Task: estimate the DFT (r2SCAN) result for AlIr2MnY (space group No. 119) (remark: not the ground state).
Answer: volume 18.0 Å³/atom

Task: estimate the r2SCAN+D3(BJ) result for KHCl2 (space group R-3m) (remark: without LO-TO splitting).
Answer: highest zone-center phonon 842 cm-1

Q: What does DFT (PBEsol) give for PtRuTiHfSb2 (space group No. 9) (ε_[010] = +0.8%, uniaxial) (remark: without LO-TO splitting)?
A: The highest zone-center phonon is 252 cm-1.

Task: estimate the rVV10 result for CuC4N2H4Cl2 (space group No. 12) (at 3 GPa).
Answer: largest spin moment on one atom 0.539 μB

Q: What does DFT (r2SCAN) give for InAl2P2Sb (space group Imm2)?
A: The density is 3.955 g/cm³, the mean distance to the nearest neighbour is 2.452 Å, the lattice constant a is 4.092 Å, the lattice constant b is 12.44 Å, the lattice constant c is 5.813 Å and the mean distance from the Sb site to its 4 nearest neighbours is 2.704 Å.

Task: estimate the HISS+SOC result for SnAu2Ag2Sb (space group No. 99).
Answer: volume 20.3 Å³/atom

Task: estimate the rSCAN result for BaSb2O6 (space group No. 162).
Answer: calculated band gap 3.78 eV

Q: What does DFT (r2SCAN) give for AlCuSSe (space group No. 24)?
A: The volume is 19.9 Å³/atom.

Task: estimate the hybrid DFT (HSE06) result for PtNb2Si2 (space group No. 71).
Answer: bulk modulus 226 GPa

Q: What does PET-OMAD-S (machine-learned potential) give for ordered Sn0.875Ge0.125 (space group No. 121)?
A: The formation energy is 0.01 eV/atom.

Q: What does DFT (r2SCAN) give for HgCd3S3Te (space group No. 7)?
A: The calculated band gap is 1.00 eV.

Task: estimate the DFT (r2SCAN) result for Ba2MgIn3 (space group Cm).
Answer: volume 33.1 Å³/atom

Q: What does MS2 give for AuNa2H5 (space group No. 107)?
A: The volume is 12.3 Å³/atom.

Task: estimate the r2SCAN+SOC result for WLaF6 (space group No. 225).
Answer: density of states within about 0.2 eV of the Fermi level 1.176 states/eV per atom

Q: What does hybrid DFT (HSE06) give for HfAl2MgO6 (space group No. 146)?
A: The electron effective mass is 0.65 m_e.

Task: estimate the PET-MAD-S 1.6 (machine-learned potential) result for CaRbCsBr4 (space group No. 107).
Answer: bulk modulus 15 GPa